{"formula": "AlZnAsTe", "sg": "R3m", "xc": "r²SCAN+rVV10", "formation energy [eV/atom]": -0.52}
{"formula": "ZnSn2As3", "sg": "Cc", "xc": "r²SCAN", "formation energy [eV/atom]": -0.10}
{"formula": "312 MAX phase SnTi3C2", "xc": "r²SCAN", "formation energy [eV/atom]": -0.89}
{"formula": "ThFeAl4 intermetallic", "sg": "Pmma", "xc": "r²SCAN", "formation energy [eV/atom]": -0.37}
{"formula": "Cu2HgSnTe2S2", "sg": "C2", "xc": "r²SCAN", "formation energy [eV/atom]": -0.27}
{"formula": "ordered Zr0.25Ti0.75N", "sg": "Pm-3m", "xc": "r²SCAN", "formation energy [eV/atom]": -1.87}
{"formula": "CuBaSiTe3", "sg": "Pc", "xc": "r²SCAN", "formation energy [eV/atom]": -0.80}
{"formula": "GeSb4S8", "sg": "F-43m", "xc": "r²SCAN+rVV10", "formation energy [eV/atom]": -0.28}
{"formula": "ordered Bi2Se0.5S2.5", "sg": "P21/m", "xc": "r²SCAN+rVV10", "formation energy [eV/atom]": -0.45}
{"formula": "half-Heusler SnGaLi", "xc": "r²SCAN", "formation energy [eV/atom]": -0.31}
{"formula": "KBaTa2O6 (potassium barium tantalum oxide)", "sg": "Fm-3m", "xc": "r²SCAN+rVV10", "formation energy [eV/atom]": -3.13}
{"formula": "Cr5O12 (chromium oxide)", "sg": "Pbcn", "xc": "r²SCAN+U", "formation energy [eV/atom]": -1.82, "lab value": "formation enthalpy -2888.9 kJ/mol (298 K)"}
{"formula": "NaP (sodium phosphide)", "sg": "P212121", "xc": "r²SCAN", "formation energy [eV/atom]": -0.51}
{"formula": "Ni5Sb (nickel antimonide)", "sg": "I4/mmm", "case": "ISPIN = 1", "xc": "r²SCAN+rVV10", "formation energy [eV/atom]": 0.29}
{"formula": "TiW2Re intermetallic", "sg": "F-43m", "xc": "r²SCAN", "formation energy [eV/atom]": -0.24}
{"formula": "Ti3SnN2 (titanium tin nitride)", "sg": "P63/mmc", "xc": "GGA-PBEsol", "formation energy [eV/atom]": -1.43}
{"formula": "CdBe2Se3 (cadmium beryllium selenide)", "sg": "Fdd2", "xc": "HSE", "formation energy [eV/atom]": -0.82}
{"formula": "YCoGe (yttrium cobalt germanide)", "sg": "Pnma", "xc": "r²SCAN+rVV10", "formation energy [eV/atom]": -0.65}
{"formula": "Zr2Pd9Hg", "sg": "P4/mmm", "xc": "r²SCAN", "formation energy [eV/atom]": -0.66}
{"formula": "Pt4Cu4La16PbBa7O40", "sg": "P1", "xc": "r²SCAN+U", "formation energy [eV/atom]": -2.91}
{"formula": "BaMg2Ga2N4", "sg": "Cm", "xc": "r²SCAN", "formation energy [eV/atom]": -0.80}
{"formula": "SnBiSe2Br", "sg": "Pnma", "xc": "r²SCAN+rVV10", "formation energy [eV/atom]": -0.54}
{"formula": "Pb15WS48 (lead tungsten sulfide)", "sg": "P1", "xc": "r²SCAN+rVV10", "formation energy [eV/atom]": -0.25}
{"formula": "cryolite-type YNa3F6", "xc": "r²SCAN+rVV10", "formation energy [eV/atom]": -3.55}
{"formula": "CaPb", "sg": "P4/mmm", "case": "no spin", "xc": "r²SCAN+rVV10", "formation energy [eV/atom]": -0.66, "lab value": "CaPb (P4/mmm): formation enthalpy -119.7 kJ/mol"}
{"formula": "IrSbS", "sg": "Pca21", "xc": "r²SCAN", "formation energy [eV/atom]": -0.58}
{"formula": "CaSc5Pd6", "sg": "Cmmm", "xc": "r²SCAN", "formation energy [eV/atom]": -0.86}
{"formula": "MgSnTeO6", "sg": "P-31c", "xc": "r²SCAN", "formation energy [eV/atom]": -1.76}
{"formula": "GdMnAl4 intermetallic", "sg": "Pmma", "xc": "r²SCAN", "formation energy [eV/atom]": -0.36}
{"formula": "As2Se5", "sg": "Fdd2", "xc": "r²SCAN+rVV10", "formation energy [eV/atom]": -0.04}
{"formula": "Ac6NpO12 (actinium neptunium oxide)", "sg": "R-3", "xc": "r²SCAN", "formation energy [eV/atom]": -3.62}
{"formula": "Ni11Ge2Se4", "sg": "P-4m2", "xc": "r²SCAN+rVV10", "formation energy [eV/atom]": -0.27}